Calculated properties

crystal & space group & functional & n_a(589 nm) & index of refraction for b-polarized light (589 nm) & refractive index along the c axis at 589 nm \\
\hline
GaGeBr3 & Cmcm, No. 63 & r²SCAN+rVV10 shifted to the HSE06 gap & 2.88 & 2.75 & 2.84 \\